DFT results

formula; symmetry; method; calculated bandgap energy [eV]
Ca1 Rh2 Si1; P6₃/mmc; r²SCAN; 0.00
Ca3MoO6; P21/c; an optimally tuned hybrid with spin-orbit coupling; 4.30
nickel tellurite; Pnma; HSE; 3.80
Ba3 Cl1 In1 Se4; I4/mcm; HSE; 3.30